* the gas-phase protolysis TiCl3F + HCl → TiCl4 + HF: transition-state theory with Eckart tunneling on ωB97M-V//ωB97X-D3(BJ) (remark: this method missed its lab check on rates) log10 of the reaction probability per collision (100 °C, high-pressure limit) -12.8, log10 of the reaction probability per collision (200 °C, high-pressure limit) -11.0, log10 of the reaction probability per collision (300 °C, high-pressure limit) -9.7, log10 of the reaction probability per collision (400 °C, high-pressure limit) -8.9
* HfB2 (P6/mmm, no. 191), AlB2-type crystal, [1-100] shear loading on (0001), cell otherwise free to relax: DFT-r2SCAN strain normal to the plane (at 1.4% shear strain) 0.0 %, strain normal to the plane (at 3.5% shear strain) 0.2 %, strain normal to the plane (at 7% shear strain) 0.7 %, strain normal to the plane (at 10.5% shear strain) 1.5 %, strain normal to the plane (at 14% shear strain) 2.6 %, strain normal to the plane (at 17.5% shear strain) 4.0 %
* aqueous cleavage of the Si-O bond of Si(OH)2-O in the ring Si(OH)2O(SiH2O)4 (a cluster model of SiO2) by HF2⁻ with NH4⁺, 1 M pre-complexed etchant, +3 explicit H2O, associative route: ωB97M-V/SMD//B3LYP-D4 (remark: this method missed its lab check) gas-phase electronic part of the Gibbs energy barrier at 25 °C -53.5 kJ/mol, continuum solvation part of the Gibbs energy barrier at 25 °C 21.4 kJ/mol, zero-point part of the Gibbs energy barrier at 25 °C 12.6 kJ/mol, thermal enthalpy part of the Gibbs energy barrier at 25 °C -2.6 kJ/mol, entropic (-TΔS) part of the Gibbs energy barrier at 25 °C 61.9 kJ/mol
* Mo (Im-3m, no. 229), periodically ordered alloy containing 1 W_Mo per 16 Mo lattice sites, charge-neutral Mo15W cell with Pm-3m symmetry, uniaxial tensile loading along [100], all other stress components relaxed to zero: RPBE true tensile stress (at 1% tensile strain) 3.78 GPa, true tensile stress (at 2.5% tensile strain) 8.92 GPa, true tensile stress (at 5% tensile strain) 16.2 GPa, true tensile stress (at 7.5% tensile strain) 21.9 GPa, true tensile stress (at 10% tensile strain) 25.8 GPa, true tensile stress (at 11.2% tensile strain) 26.9 GPa
* charge-compensated Ca-doped tetragonal HfO2 (P42/nmc) with Ca on 6.25% of cation sites and vacancies on 3.12% of O sites, epitaxially strained to the (111) plane of the polar phase at -2% biaxial strain, in its own lowest-energy orientation, single Hf30Ca2O62 SQS: DFT-PBEsol (remark: the same calculation in r2SCAN+rVV10 missed its lab check; the tetragonal cell is distorted, and is tetragonal only on average) energy relative to the polar Pca21 film -37.8 meV per formula unit
* alpha-Al2O3 (R-3c), Mg on Al's site next to Mg on Al's site, in its lowest form at each charge: HSEsol (remark: the supercell may bias an open shell's anisotropy; not checked against measurements) slope of the formation energy with tensile biaxial strain in the (001) plane (charge 0) -256 meV/%, slope of the formation energy with tensile strain under uniaxial stress along [100] (charge 0, minimum over orientations) -113 meV/%, slope of the formation energy with tensile strain under uniaxial stress along [100] (charge 0, maximum over orientations) -61 meV/%
* amorphous In-Ga-Zn-O (In:Ga:Zn = 5:1:6), In atom (neighbours O at 2.04, 2.11 and 2.11 Å; nearest metal Zn at 2.97 Å; 1.75 Å from the defect) with the most spin in its sphere at an O vacancy holding one H (charge 0; as H on metal; the missing O was bonded to 2 In and 2 Zn; nearest metals In at 1.7 Å, In at 2.1 Å, Zn at 2.5 Å, Zn at 2.7 Å and Zn at 2.9 Å): LAK on r2SCAN geometries (remark: a learned potential made the glass; it may ionize in a larger cell; this form is never the stable one in HSE06) net s spin on the atom (in its PAW sphere) 0.148 electrons, net p spin on the atom (in its PAW sphere) 0.107 electrons, net d spin on the atom (in its PAW sphere) -0.003 electrons
* the reaction Ni(cyclo[C(CHCH3)CHCHCHCH])(EtCp)* → Ni(EtCp)* + cyclo[C(CHCH3)CHCHCHCH]* on Al-terminated NiAl(100): rev-vdW-DF2 Ni-C distance in the transition state (breaking bond) 3.14 Å, magnitude of the transition state's imaginary frequency (rigid slab) 23 cm-1, net Bader charge on the adsorbate in the transition state -3.74 e, zero-point correction to the forward barrier 0.03 eV
* SiH3F/ZrSi2(021) (c < a < b setting, Si-terminated): r2SCAN+rVV10//rev-vdW-DF2 (remark: the same calculation in rev-vdW-DF2 missed its lab check) adsorption energy (negative if bound) -0.50 eV, formation energy (against HF(g), SiH4(g) and H2(g)) -1.65 eV
* Si–N bond cleavage in Si(NHSiH3)2(NH2)-NHSiH3 (a silicon nitride cluster model) by HF2⁻ with NH4⁺ in aqueous solution, 1 M pre-complexed etchant, +3 explicit H2O, associative route: ωB97M-V/C-PCM//B3LYP-D4 (remark: this method missed its lab check; probably overstates the barrier, as another protonated group would leave first; ωB97M-V's Si-N barriers are far below those from measured etch rates) Gibbs energy barrier at 25 °C (largest rise from the reactants or any minimum reached first) 45.4 kJ/mol, log10 of the Eyring rate per bond in s⁻¹ (25 °C, 1 mol/L of preassociated etchant) 4.8
* amorphous Ga-Zn oxide (Ga:Zn = 2:1), O atom (bonded to 2 Ga and 1 Zn; 3.65 Å from the defect) at interstitial H (charge -1; as H on metal; nearest metals Zn at 1.6 Å, Zn at 1.7 Å, Zn at 2.8 Å, Ga at 3.0 Å and Zn at 3.1 Å): HSE06 on r2SCAN geometries (remark: such values missed their lab check; a learned potential made the glass; usually not the lowest form at this charge) quadrupole coupling C_Q of ¹⁷O 6.10 MHz
* amorphous In-Ga-Zn-O (In:Ga:Zn = 10:1:1), In atom (bonded to 5 O; 3.59 Å from the defect) at an O vacancy (charge +2; the missing O was bonded to 4 In; nearest metals In at 2.1 Å, In at 2.4 Å, In at 2.4 Å, In at 2.7 Å and In at 3.6 Å): HSE06 on r2SCAN geometries (remark: such values missed their lab check, which had only other elements; a learned potential made the glass; the sign means little, as η is near 1) quadrupole coupling C_Q of ¹¹⁵In -128 MHz